Calculated properties

crystal & symmetry & case & theory & remark & result \\
\hline
CaF2 & Fm-3m & S migration by the interstitial mechanism, path: the lowest for long-range travel, charge +2 & r²SCAN & a rival form or path lies close; not checked against measurements & migration volume ΔV$_{m}$ = ∂E$_{m}$/∂P 4.4 Å3; biaxial strain sensitivity of the activation energy for migration, (001) plane, tension positive, signed minimum over orientations -60 meV/%; highest slope of migration energy vs. tensile biaxial strain in the (001) plane among hop orientations -17 meV/%; min. dE_m/dε over orientations (uniaxial stress ∥ [110], tensile ε > 0) -97 meV/%; largest (most positive) strain coefficient of the migration energy among orientations, under uniaxial tension along [110] 66 meV/% \\
Au & Fm-3m & In migration by the vacancy mechanism, path: the lowest for long-range travel, on Au's site, paired with a vacancy of Au & RPBE & a rival form or path lies close; the same calculation in PBEsol missed its lab check & migration volume ΔV$_{m}$ = ∂E$_{m}$/∂P 3.3 Å3; biaxial strain sensitivity of the activation energy for migration, (111) plane, tension positive, signed minimum over orientations -15 meV/%; highest slope of migration energy vs. tensile biaxial strain in the (111) plane among hop orientations -14 meV/%; min. dE_m/dε over orientations (uniaxial stress ∥ [100], tensile ε > 0) -40 meV/%; largest (most positive) strain coefficient of the migration energy among orientations, under uniaxial tension along [100] 19 meV/% \\
body-centered cubic Ta & - & vacancy-mediated Ti diffusion on the Ta sublattice, path: the lowest for long-range travel & RPBE & a rival form or path lies close; the same calculation in PBEsol missed its lab check & migration volume ΔV$_{m}$ = ∂E$_{m}$/∂P -0.1 Å3; biaxial strain sensitivity of the activation energy for migration, (110) plane, tension positive, signed minimum over orientations -35 meV/%; highest slope of migration energy vs. tensile biaxial strain in the (110) plane among hop orientations 39 meV/%; min. dE_m/dε over orientations (uniaxial stress ∥ [100], tensile ε > 0) 0 meV/%; largest (most positive) strain coefficient of the migration energy among orientations, under uniaxial tension along [100] 1 meV/% \\
zinc-blende AlAs & F-43m & In migration by the vacancy mechanism, path: the lowest for long-range travel, on Al's site, paired with a vacancy of Al, charge -3 & HSE06 & a rival form or path lies close; not checked against measurements & migration volume ΔV$_{m}$ = ∂E$_{m}$/∂P -3.0 Å3; biaxial strain sensitivity of the activation energy for migration, (001) plane, tension positive, signed minimum over orientations -45 meV/%; highest slope of migration energy vs. tensile biaxial strain in the (001) plane among hop orientations 107 meV/%; min. dE_m/dε over orientations (uniaxial stress ∥ [110], tensile ε > 0) -23 meV/%; largest (most positive) strain coefficient of the migration energy among orientations, under uniaxial tension along [110] 72 meV/% \\